We ran r²SCAN on tetragonal MgMnPd6 in I4mm (remark: doubtful: it includes the strain energy of another functional's geometry) and found that its heat of formation is -0.42 eV per atom.
When a 2D sheet of monoclinic Hf2TiSe4Te2 in Cm (1-layer) is calculated with r²SCAN+D3(BJ), the heat of formation is -1.19 eV per atom.
When monoclinic Ag2Cu4AsPS8 in Pm is calculated with r²SCAN+D3(BJ) (remark: doubtful: it includes the strain energy of another functional's geometry), the heat of formation is -0.32 eV per atom.
When In4BiP3 in Imma is calculated with PET-OMat-S (machine-learned potential), the heat of formation is -0.07 eV per atom.
We ran LAK on trigonal Ba3Fe2PbO9 in P-3m1 (remark: doubtful: it includes the strain energy of another functional's geometry) and found that its heat of formation is -2.14 eV per atom.
When tetragonal LaSnSe in I4/mmm is calculated with PET-OMAD-S (machine-learned potential), the heat of formation is -1.33 eV per atom.
When L12 Ni3Ge in Pm-3m is calculated with WC (remark: doubtful: it includes the strain energy of another functional's geometry), the heat of formation is -0.31 eV per atom. In the lab, it shows a formation enthalpy of -117 kJ/mol, or -0.303 eV/atom.
When tetragonal SrSnS2F in P4/nmm is calculated with r²SCAN+SOC, the heat of formation is -1.98 eV per atom.
When tetragonal Au3Ag5 in I-4m2 is calculated with SevenNet-0 (machine-learned potential), the heat of formation is -0.05 eV per atom.
We ran N12 on monoclinic NiCu5Al4 in Cm (remark: doubtful: it includes the strain energy of another functional's geometry) and found that its heat of formation is -0.20 eV per atom.
When trigonal BaLaPd2Ga2 in P-3m1 is calculated with r²SCAN (remark: doubtful: it includes the strain energy of another functional's geometry), the heat of formation is -0.74 eV per atom.
We ran PET-OMat-S (machine-learned potential) on orthorhombic ScPtGe in Pnma and found that its heat of formation is -1.06 eV per atom.
We ran r²SCAN on hexagonal Sc2SbSe in P-6m2 and found that its heat of formation is -1.47 eV per atom.
When monoclinic GaAl2N3 in Cc is calculated with PBEsol, the heat of formation is -1.16 eV per atom.
We ran HSE06 on cubic ZrSc3Co8Al4 in Pm-3m (remark: doubtful) and found that its heat of formation is -0.45 eV per atom.
We ran rVV10 on TaMoSe4 in Pm and found that its heat of formation is -0.66 eV per atom.
We ran N12 on Ta4WMo in P4/mmm (remark: doubtful: it includes the strain energy of another functional's geometry) and found that its heat of formation is -0.11 eV per atom.
We ran PBEsol on AuCoO2 in R-3m and found that its heat of formation is -0.78 eV per atom.
When orthorhombic FeCo2Ge2 in Pmma is calculated with optB86b-vdW (remark: doubtful: it includes the strain energy of another functional's geometry), the heat of formation is -0.18 eV per atom.
We ran PBEsol on monoclinic SrCaMnBiO6 in Cm and found that its heat of formation is -2.10 eV per atom.
We ran HSE06 on trigonal Ag2Cr2TiSe6 in P-31m (remark: doubtful: it includes the strain energy of another functional's geometry) and found that its heat of formation is -0.76 eV per atom.
When Sn3S4Se2 in C2/m is calculated with LDA, the heat of formation is -0.43 eV per atom.
When tetragonal Ti4AgAu3Zn8 in I4/mmm is calculated with r²SCAN (remark: doubtful: it includes the strain energy of another functional's geometry), the heat of formation is -0.19 eV per atom.
We ran r²SCAN on rhombohedral Sr3Lu4O9 in R3 and found that its heat of formation is -3.53 eV per atom.
When orthorhombic ordered Ta0.5Nb0.5W3S6Se2 in Imm2 is calculated with rVV10, the heat of formation is -0.83 eV per atom.
When hexagonal Ni3GaTe2 in P6_3/mmc is calculated with r²SCAN+rVV10, the heat of formation is -0.31 eV per atom.
We ran r²SCAN on zircon-type HoVO4 and found that its heat of formation is -3.19 eV per atom.
We ran r²SCAN+SOC on hexagonal La2RhAs2 in P6_3/mmc (remark: doubtful: it includes the strain energy of another functional's geometry) and found that its heat of formation is -1.47 eV per atom.
When orthorhombic Sr2Au2Sb in Immm is calculated with MS0 (remark: doubtful: it includes the strain energy of another functional's geometry), the heat of formation is -0.84 eV per atom.
When tetragonal YAgS2 in P-42_1m is calculated with PBEsol, the heat of formation is -1.40 eV per atom.
We ran r²SCAN on WCr4 in I4/m (remark: doubtful: the reference from which the result counts may be unsound) and found that its heat of formation is 0.27 eV per atom.
We ran r²SCAN+rVV10 on V6Pd3NiAg2 in C2/m and found that its heat of formation is 0.05 eV per atom.